Relaxed structures from a DFT study of interstitial K in GaAl7N8 (Cm)

They can include metastable forms and reference structures, such as a clean host or a free molecule. Learned potentials proposed many of the starting structures, and made any amorphous part.

A periodic cell (Al28Ga4KN32, charge -1), relaxed in DD-RSH-CAM:
65
Lattice="-5.0094 -6.2314 -5.3961 5.0094 -6.2314 5.3961 -5.0098 -6.2314 5.3975" pbc="T T T"
Al -5.018 -7.724 -2.797
Al -7.478 -9.427 -1.835
N -4.381 -9.26 -1.843
Al -2.527 -9.29 -1.799
N -4.384 -6.259 -1.776
Al -2.495 -6.259 -1.798
Al -2.527 -3.227 -1.8
N -6.901 -9.382 -0.065
N -6.551 -12.49 0.048
N -1.887 -9.39 -0.004
Ga -4.983 -9.308 -0.014
Al -4.981 -6.259 0.011
N -1.962 -6.259 0.007
N -1.887 -3.128 -0.005
Al -4.605 -12.491 0.157
Ga -0.335 -12.49 0.411
N 0.615 -4.641 0.75
N 0.615 -7.877 0.75
Al -7.318 -10.933 0.912
Al -2.538 -10.924 0.924
Al -2.466 -7.817 0.937
Al -2.466 -4.702 0.937
N -4.416 -10.804 1.003
N -4.392 -7.738 1.004
Al -0.009 -11.025 2.598
Al 0.242 -7.979 2.552
Al 0.242 -4.539 2.552
Al -4.966 -14.097 2.742
N -1.932 -14.089 2.717
N -6.845 -14.02 2.742
N -6.844 -10.961 2.742
Al -4.966 -10.884 2.742
N -1.933 -10.891 2.719
Al -5.311 -7.839 2.672
N -1.708 -7.833 2.671
N -1.707 -4.684 2.671
N 0.548 -6.259 3.373
N -4.357 -12.491 3.526
Al 2.578 -6.259 3.532
N -4.412 -15.729 3.566
Al -2.467 -12.49 3.559
N 0.628 -9.49 3.553
N -4.412 -9.252 3.567
Al -2.47 -9.321 3.562
Al -1.233 -6.259 3.572
K -3.42 -6.254 3.914
Ga -5.031 -12.491 5.34
N -1.893 -9.367 5.332
Al -4.97 -15.69 5.351
N -1.884 -12.49 5.369
Ga 0.026 -9.441 5.382
Al -4.97 -9.291 5.351
N 2.27 -6.26 5.351
Al -2.536 -14.084 6.163
Al -2.536 -10.897 6.163
N -4.177 -17.084 6.281
N -4.179 -7.895 6.28
Al -2.309 -7.815 6.308
Al 2.47 -7.827 6.32
N 0.617 -11.011 6.4
N 0.593 -7.946 6.399
N -2.167 -14.191 7.965
N -2.168 -10.79 7.966
Al -0.303 -10.91 8.068
N -0.552 -12.49 9.073

A periodic cell (Al28Ga4KN32, charge -2, net moment 1 μB), relaxed in DD-RSH-CAM:
65
Lattice="-5.0094 -6.2314 -5.3961 5.0094 -6.2314 5.3961 -5.0098 -6.2314 5.3975" pbc="T T T"
Al -4.968 -7.804 -2.746
N -4.485 -6.233 -1.908
Al -2.457 -9.315 -1.763
Al -2.531 -6.234 -1.771
Al -2.457 -3.152 -1.763
N -4.334 -9.236 -1.732
N -6.92 -12.465 0.027
Al -5.011 -12.465 0.036
N -1.971 -12.465 0.045
Ga -0.022 -12.465 0.019
N -6.977 -9.357 -0.008
Ga -5.076 -9.331 0.016
N -1.917 -9.325 0.045
Al 0.017 -9.246 0.028
Al -4.769 -6.234 0.021
Al 0.018 -3.221 0.029
N -1.916 -3.142 0.045
N -2.736 -6.233 0.071
N -4.409 -10.89 0.846
Al -7.55 -10.894 0.893
Al -2.517 -10.903 0.934
N 0.595 -10.878 0.868
Al -2.703 -7.873 0.95
N 0.594 -1.589 0.868
N -4.552 -7.84 1.036
Al -2.703 -4.594 0.95
N 0.786 -8.063 1.162
N 0.787 -4.402 1.164
K -0.71 -6.232 1.337
Al -4.983 -14.062 2.631
Al -4.982 -10.869 2.632
Al 0.041 -10.894 2.65
N -1.82 -14.099 2.684
N -6.918 -14.024 2.664
N -6.917 -10.906 2.665
N -1.82 -10.831 2.683
N -1.903 -7.822 2.749
N -1.904 -4.645 2.75
Al 0.105 -7.941 2.845
Al -5.043 -7.793 2.792
Al 0.105 -4.525 2.846
N -3.999 -12.466 2.932
Al -2.259 -12.465 3.531
N -4.405 -15.581 3.603
Al -2.519 -15.566 3.615
Al -2.519 -9.364 3.615
N -4.405 -9.35 3.604
N -4.384 -6.234 3.587
Al -2.501 -6.233 3.643
N 0.581 -6.234 3.644
N 0.675 -9.461 3.663
Al 2.48 -6.233 3.65
Ga -4.943 -12.468 4.533
N -1.851 -12.465 5.399
Ga -0.066 -9.368 5.411
N -1.967 -9.342 5.388
N 0.6 -7.809 6.241
Al -2.453 -14.02 6.349
Al -2.453 -10.91 6.349
Al -2.541 -7.805 6.288
Al 2.493 -7.795 6.33
N 0.456 -10.858 6.432
N -1.897 -14.013 8.2
N -1.897 -10.917 8.2
Al -0.034 -10.905 8.188

A periodic cell (Al28Ga4KN32, charge -3, net moment 2 μB), relaxed in DD-RSH-CAM with forces of up to 0.12 eV/Å left:
65
Lattice="-5.0094 -6.2314 -5.3961 5.0094 -6.2314 5.3961 -5.0098 -6.2314 5.3975" pbc="T T T"
Al -4.939 -7.79 -2.737
N -4.412 -6.235 -1.9
Al -2.454 -9.326 -1.764
Al -2.454 -3.144 -1.764
N -4.326 -9.222 -1.715
Al -2.406 -6.235 -1.749
N -6.91 -12.466 0.03
N -1.976 -12.466 0.042
Ga -0.025 -12.466 0.012
N -6.98 -9.345 -0.013
Ga -5.078 -9.29 0.016
N -1.9 -9.336 0.048
Al 0.032 -9.268 0.039
Al -4.715 -6.235 0.025
Al 0.032 -3.201 0.038
N -1.9 -3.134 0.048
Al -4.997 -12.466 0.056
N -2.675 -6.235 0.086
N -4.425 -10.849 0.811
Al -7.545 -10.888 0.89
N 0.603 -10.898 0.864
N 0.603 -1.571 0.864
Al -2.538 -10.924 0.961
Al -2.659 -7.873 0.959
N -4.502 -7.835 1.048
Al -2.66 -4.596 0.959
N 0.79 -8.151 1.235
N 0.79 -4.319 1.235
K -0.601 -6.235 1.251
Al -4.992 -14.051 2.617
N -6.913 -14.048 2.65
N -6.913 -10.885 2.65
Al -4.992 -10.882 2.616
N -1.796 -14.097 2.696
N -3.953 -12.466 2.68
Al 0.07 -10.911 2.659
N -1.796 -10.836 2.696
Al -5.035 -7.788 2.785
N -1.884 -7.818 2.755
N -1.884 -4.651 2.754
Al 0.089 -7.954 2.879
Al 0.089 -4.516 2.879
N -4.404 -15.589 3.599
Al -2.517 -15.555 3.613
Al -2.292 -12.466 3.563
Al -2.518 -9.377 3.614
N -4.404 -9.343 3.599
N -4.368 -6.235 3.587
Al -2.48 -6.235 3.639
Al 2.483 -6.235 3.646
N 0.684 -9.479 3.681
N 0.584 -6.235 3.65
Ga -4.671 -12.466 4.471
N -1.732 -12.466 5.435
N -1.97 -9.356 5.384
Ga -0.069 -9.411 5.412
N 0.584 -7.852 6.207
Al -2.478 -14.003 6.332
Al -2.478 -10.929 6.332
Al -2.536 -7.813 6.286
N 0.508 -10.866 6.444
Al 2.472 -7.777 6.357
N -1.887 -14.008 8.195
N -1.887 -10.924 8.195
Al -0.026 -10.913 8.181

A periodic cell (Al28Ga4KN32, net moment 1 μB), relaxed in DD-RSH-CAM:
65
Lattice="-5.0094 -6.2314 -5.3961 5.0094 -6.2314 5.3961 -5.0098 -6.2314 5.3975" pbc="T T T"
Al -5.004 -7.743 -2.764
Al -7.471 -9.427 -1.837
N -4.377 -9.26 -1.832
Al -2.524 -9.284 -1.798
N -4.39 -6.259 -1.78
Al -2.498 -6.259 -1.802
Al -2.524 -3.233 -1.798
N -6.928 -9.393 -0.054
N -2.531 -12.49 0.035
N -1.889 -9.374 -0.008
Ga -5 -9.313 -0.01
Al -4.98 -6.259 0.014
N -1.959 -6.259 -0.001
N -1.889 -3.144 -0.008
N -6.572 -12.49 0.052
Al -4.574 -12.49 0.147
Ga -0.357 -12.49 0.276
N 0.617 -7.871 0.766
N 0.617 -4.646 0.767
Al -7.368 -10.955 0.899
Al -2.549 -10.864 0.944
N 0.736 -10.903 0.865
Al -2.459 -7.806 0.938
Al -2.459 -4.712 0.938
N 0.736 -1.615 0.865
N -4.401 -10.822 0.981
N -4.393 -7.744 1.004
Al 0.005 -11.006 2.632
Al 0.258 -7.977 2.569
Al 0.258 -4.54 2.569
Al -4.981 -14.085 2.724
N -1.906 -14.082 2.706
N -6.864 -14.018 2.72
N -6.864 -10.962 2.72
Al -4.981 -10.896 2.724
N -1.906 -10.899 2.706
Al -5.311 -7.857 2.664
N -1.684 -7.829 2.674
N -1.685 -4.688 2.674
N -4.359 -12.49 3.518
N 0.583 -6.259 3.472
Al 2.601 -6.259 3.541
N -4.412 -15.711 3.558
Al -2.467 -12.49 3.558
N 0.632 -9.489 3.564
N -4.412 -9.27 3.558
Al -2.461 -9.322 3.559
Al -1.218 -6.258 3.598
K -3.401 -6.26 3.822
Al -4.981 -15.667 5.345
Ga -5.028 -12.49 5.337
N -1.918 -9.356 5.342
Al -4.981 -9.313 5.345
N -1.884 -12.49 5.368
Ga 0.01 -9.436 5.386
Al -2.537 -14.078 6.169
Al -2.537 -10.902 6.17
Al 2.46 -7.885 6.341
Al -2.358 -7.794 6.296
N 0.616 -11.005 6.4
N 0.608 -7.927 6.377
N -2.171 -14.185 7.978
N -2.171 -10.795 7.978
Al -0.302 -10.892 8.06
N -0.532 -12.49 9.048

A periodic cell (Al28Ga4KN32, charge -3), relaxed in DD-RSH-CAM with forces of up to 0.14 eV/Å left:
65
Lattice="-5.0094 -6.2314 -5.3961 5.0094 -6.2314 5.3961 -5.0098 -6.2314 5.3975" pbc="T T T"
Al -4.947 -7.816 -2.767
N -4.469 -6.235 -1.923
Al -7.498 -9.342 -1.794
Al -2.451 -9.318 -1.768
Al -2.529 -6.235 -1.799
Al -2.452 -3.151 -1.768
N -4.326 -9.23 -1.712
N -6.913 -12.466 0.023
Ga -0.009 -12.468 0.017
N -6.956 -9.35 -0.02
Ga -5.057 -9.323 0.032
N -1.916 -9.334 0.044
Al -4.747 -6.234 0.008
N -1.917 -3.133 0.044
Al -5.002 -12.466 0.069
N -1.963 -12.466 0.052
N -2.697 -6.236 0.052
N 0.591 -10.865 0.841
N 0.591 -1.609 0.84
Al -7.559 -10.881 0.875
N -4.407 -10.879 0.859
Al -2.513 -10.907 0.945
Al -2.664 -7.862 0.935
Al -2.661 -4.609 0.933
N -4.522 -7.823 1.032
N 0.843 -8.131 1.246
N 0.842 -4.351 1.239
K -0.595 -6.242 1.306
N -6.932 -14.037 2.639
N -6.932 -10.894 2.637
Al 0.064 -10.885 2.63
Al -4.967 -14.061 2.688
N -1.797 -14.101 2.685
Al -4.967 -10.862 2.677
N -1.794 -10.83 2.685
N -1.866 -7.811 2.739
N -1.865 -4.659 2.737
Al -5.011 -7.782 2.79
N -3.968 -12.46 2.878
Al 0.118 -7.947 2.881
Al 0.118 -4.526 2.876
Al -2.263 -12.465 3.533
N -4.357 -15.614 3.581
Al -2.488 -9.358 3.603
N -4.356 -9.315 3.578
N -4.352 -6.234 3.585
Al -2.47 -6.234 3.634
N 0.684 -9.473 3.69
N 0.601 -6.236 3.671
Al 2.501 -6.235 3.659
Ga -5.015 -12.452 4.468
Al -4.986 -15.385 5.387
N -1.835 -12.467 5.404
Al -4.988 -9.555 5.383
N -1.946 -9.351 5.378
Ga -0.047 -9.377 5.434
Al -2.549 -7.82 6.272
N 0.601 -7.819 6.261
Al 2.496 -7.793 6.341
Al -2.431 -14.025 6.36
Al -2.429 -10.908 6.36
N 0.489 -10.879 6.431
N -1.86 -14.009 8.212
N -1.86 -10.923 8.212
Al -0.001 -10.917 8.187
